Sr₂Ca₂P₂O (I4/mmm, no. 139) | DFT-r2SCAN | V/N 23.5 A^3/atom
Ho5CuS4 (C2/m), temperature: 300, mass of: S, mass: 126.0 | Boltzmann equation in the hybrid HSE06, with S's mass set to 126 (remark: without scattering by electrons; metallic, and in good metals electrons carry most of the heat; the lattice part leaves out scattering by electrons, so may be too high) | κph,b (300 K, HSE06 BTE, modified mass for one atomic species) 8.66 W/(m K) | κ_lat,c (300 K, BTE, HSE06, mass substitution on one element) 7.33 W/(m K)